DFT results

Ca2HgO2I2 (C2/m) by MACE-MPA-0+D3(BJ) (machine-learned potential) => minimum optical phonon frequency ω_min at the Γ point (imaginary modes negative) 60.31 cm-1
FeGa6Ge2 (P-62m) by HSE06 => theoretical band gap 0.00 eV
Mn3CdO4 (Pmmm) by PBEsol+DMFT (remark: not the ground state) => largest paramagnetic-state d-shell local moment at long times 4.864 Bohr magnetons, largest instantaneous d-shell moment m_inst 4.878 Bohr magnetons
C6H6AlIO2 (P-1), at a pressure of 0.5 GPa by HSE06+D3 => theoretical direct band gap 4.132 eV
Pt5Al6 (Immm) by MS1 (remark: doubtful: the average over energy may be far from the value at the Fermi level itself, and can even change the other way) => density of electronic states g(E) within roughly 0.4 eV on either side of the Fermi level 0.307 states/eV per atom
AgCu3S2 (R-3m), fixed NaCu3S2 cell by optB88-vdW => density of electronic states g(E) within roughly 0.2 eV on either side of the Fermi level 0.130 states/eV per atom
Mg3Al2SiO8 (Cm), biaxially strained by +1% in the (010) plane, cell otherwise fixed by r2SCAN => electron effective mass 0.37 m_0
Ru3Rh2Co7 (P3m1) by PET-OMat-S (machine-learned potential) => E_form 0.09 eV per atom
CuAlO2 (copper aluminum oxide) (C2) by r2SCAN (remark: doubtful: it includes the strain energy of another functional's geometry) => E_form -2.14 eV per atom
In2AsSb (P1) by MACE-MPA-0 (machine-learned potential) => mean atomic volume 32.9 A^3/atom
NbW2Al (P4/mmm), P4/mmm chemical order, 33% hetero-pairs by PBEsol+DMFT => largest paramagnetic-state d-shell local moment at long times 0.026 Bohr magnetons, largest instantaneous d-shell moment m_inst 1.686 Bohr magnetons, quasiparticle mass enhancement 1.023
MoRh6Sn (P4/mmm), -1% biaxial strain in the (001) plane by r2SCAN => mean atomic volume 14.5 A^3/atom